* CrS2 in Fmm2: PBEsol+DMFT largest lasting moment of a d shell in the paramagnet 0.056 μB, largest instantaneous moment of a d shell 1.918 μB
* HfIrSb in P-42m: DFT-HSE06 calculated band gap 0.00 eV
* MgHgMn2Te4 in R3m: PBEsol+DMFT (remark: not the ground state) calculated band gap 0.75 eV
* Zr2BAs in Cmcm: DFT (LDA) (remark: doubtful: it includes the strain energy of another functional's geometry) formation energy -0.87 eV/atom
* NbWSe2Te2 in P3m1, +1% (0001) biaxial strain: r²SCAN+rVV10 (remark: doubtful: the average over energy may be far from the value at the Fermi level itself, and can even change the other way) density of states within about 0.4 eV of the Fermi level 0.431 states/eV per atom
* BaCo2Si in P63/mmc: PBEsol+DMFT calculated band gap 0.00 eV
* Nb6Mo5Al in Immm: PET-OMat-S (machine-learned potential) volume 17.0 Å³/atom
* BaAu5 in P6/mmm: DFT-PBEsol density of states within about 0.2 eV of the Fermi level 0.419 states/eV per atom